Formula; Case; Functional; Remark; Mean Born effective charge on Hf atoms [e]; Mean Born effective charge on Zr atoms [e]; Mean Born effective charge on O atoms [e]
oxygen-deficient tetragonal Hf0.75Zr0.25O2 (P42/nmc), 6.25% of O sites vacant with no charge compensation; σ = 0, single SQS configuration, Hf24Zr8O60; r²SCAN+rVV10; the cell is held, and may deform if free; 5.32; 4.50; -2.73